Computed values

Task: estimate the DFT (r2SCAN) result for an O atom (bonded to 1 In, 1 Ga and 1 Zn; 3.67 Å from the defect) at interstitial H (charge -1; as a hydroxyl; nearest metals Ga at 2.4 Å, Zn at 2.6 Å, In at 2.8 Å, Zn at 3.3 Å and Zn at 3.4 Å) in amorphous InGaZnO₄ with a low mass density of 4.75 g cm⁻³ (remark: such values missed their lab check; a learned potential made the glass; metals trap two of the electrons, and in HSE06 such forms are almost never as stable as charge +1; includes a lasting rearrangement of the glass).
Answer: quadrupole coupling C_Q of ¹⁷O 4.66 MHz and field-gradient asymmetry η 0.57